DFT results

[GGA-PBEsol] Sr2Pd4InGa (C2/c): formation energy = -0.7 eV per atom
[GGA-PBEsol] Zn2SnSeS3 (Cm, #8): formation energy = -0.6 eV per atom
[r²SCAN] Hg8S6TeSe (Pm, #6) (remark: doubtful): formation energy = -0.2 eV per atom
[LDA] PbBi2Po4 (R-3m, #166), two-dimensional structure, 1-layer: formation energy = -0.1 eV per atom
[GGA-PBEsol] La4Pt2Pd2AsP3 (Imm2): formation energy = -1.4 eV per atom
[HSE] intermetallic HfZrRuRh (F-43m, #216) (remark: doubtful: it includes the strain energy of another functional's geometry): formation energy = -0.9 eV per atom
[HSE] ordered Mg0.5Zn0.5S (Cm, #8) (remark: doubtful: it includes the strain energy of another functional's geometry): formation energy = -1.2 eV per atom
[rVV10] Nb2WS5Se (Cm), sheet, 1 layer: formation energy = -0.9 eV per atom